Simulation summary

Within r2SCAN+D4, CsK₂I₂Br (Cmmm) is found to have an energy of mixing from CsK2Br3 and CsK2I3 in the I4/mmm structure of 21.45 meV/atom.